## gas-phase dissociative electron attachment e⁻ + GeF(dmamp) → GeF + dmamp⁻, dmamp: 1-dimethylamino-2-methyl-2-propoxo
B2GP-PLYP-D3(BJ)//ωB97X-D3(BJ) results
remark: not checked against measurements
thermochemical threshold energy at 0 K: 2.92 eV

## aqueous Si-N scission with OH⁻ as the etching species (Si(NH2)3-NHSi(CH3)3 cluster for SiCN), 3 extra explicit H2O, [etchant] = 1 M, associative pathway
ωB97M-V/SMD//B3LYP-D4 results
remark: this method missed its lab check; in ωB97M-V/SMD it lies below a neighboring minimum, so is no barrier from that side
Gibbs energy of the third transition state relative to the separated reactants (Si-N breaks, 25 °C): 47.6 kJ/mol

## TiI4 + SiH2Cl2 → TiHI3 + SiHCl2I (gas-phase ligand exchange)
PBE0-D3(BJ)//ωB97X-D3(BJ) results
remark: not checked against measurements
reaction enthalpy at 298 K: 97.1 kJ/mol

## baddeleyite (zirconia), substitutional strontium on the zirconium site, lowest formation energy configuration for each q
DD-r2SCAN results
remark: not checked against measurements
lowest principal value of the elastic dipole (positive if it expands the crystal) (charge -2, Fermi level at the valence band top): 11.2 eV
middle principal value of the elastic dipole (positive if it expands the crystal) (charge -2, Fermi level at the valence band top): 18.1 eV
highest principal value of the elastic dipole (positive if it expands the crystal) (charge -2, Fermi level at the valence band top): 25.9 eV

## wurtzite AlN (P63mc), C on N's site next to Ge on Al's site, charge +1, Cs symmetry
DFT-r2SCAN results
bond length C-Ge (at the defect): 1.886 Å
net spin moment: 1 μB

## interstitial H in a stack of monoclinic HfO2(010) sandwiched between Pt(111) electrodes, 1.7 Å from the outermost atomic plane of the electrode at interface 1, 9.4×10¹³ cm⁻²
LAK results
remark: one site in one model; run without spin
number of Bader electrons that the electrode gains from the defect: -0.29
Bader charge of the H atom: -0.30 e

## anatase TiO2 with 1 Zn for Ti and 1 W for Ti in 8 formula units, lowest arrangement found, stress-free, space group P-42m
r2SCAN+rVV10 results
remark: not checked against measurements
mean bond length of Ti: 1.945 Å
shortest bond of Ti: 1.866 Å
effective coordination number of Ti: 5.9
largest displacement of Ti from its ideal site: 0.08 Å
mean bond length of Zn: 2.048 Å
shortest bond of Zn: 2.022 Å

## reactant complex of the gas-phase abstraction Cu(acac)2 + H → Cu(CH3C(O)CHC(CH2)O)(acac) + H2, triplet; acac: acetylacetonate
ωB97X-D3(BJ) results
C-H distance (bond that the reaction breaks): 1.10 Å
C-H Mayer bond order (bond that the reaction breaks): 0.95
H-H distance (bond that the reaction forms): 3.52 Å
H-H Mayer bond order (bond that the reaction forms): 0.00